DFT results

We ran HSE06 on Hf2N2Te (Immm, #71) and found that its calculated min. direct gap is 1.65 eV, its calculated band gap with SOC is 1.54 eV, its density is 8.90 g/cm^3 and its E_compound − E_competing phases is -32 meV per atom.
When Rb4LiSc2CuP4 (Pmm2, #25) is calculated with HSE06, the calculated min. direct gap is 1.76 eV and the calculated band gap with SOC is 1.49 eV.
We ran HSE06+D3 on Ca2Hg5Cd5O10(OH)2Cl2 (R3m, #160) and found that its calculated min. direct gap is 2.40 eV and its density is 7.09 g/cm^3.
When KBaCuSnSe4 (I222, #23) is calculated with HSE06, the calculated min. direct gap is 2.05 eV and the calculated band gap with SOC is 1.88 eV.
We ran r²SCAN on MgZn2As2 (P-3m1, #164) and found that its calculated min. direct gap is 1.22 eV.
When AgMgZnAlTe4 (I-4, #82) is calculated with r²SCAN, the calculated min. direct gap is 2.03 eV and the calculated band gap with SOC is 1.83 eV.
We ran HSE06 on Lu3AlO6 (Cmc2_1, #36) and found that its calculated min. direct gap is 5.89 eV and its calculated band gap with SOC is 5.78 eV.
We ran HSE06 on K3GdSc2O6 (C2/m, #12) and found that its calculated min. direct gap is 5.25 eV and its calculated band gap with SOC is 5.12 eV.